| formula | theory | energy referenced to the starting point [eV] |
|---|---|---|
| Al2O3: α-Al2O3 with 1 C, 1 Mg and 2 H added, and 2 Al removed, in charge state +2, structure 6c7ba2 | r2SCAN | -0.33 |
| GaN: GaN with 1 C, 1 Si and 2 H added, and 1 Ga removed, in charge state +2, structure 1f483f | r2SCAN | -0.44 |